When a neutral vacancy on the Cd sublattice (V_{Cd}) in Lu2CdS4 thiospinel is calculated with DFT (r2SCAN), the net magnetic moment of the vacancy supercell relative to the pristine supercell is 0.00 μ_B.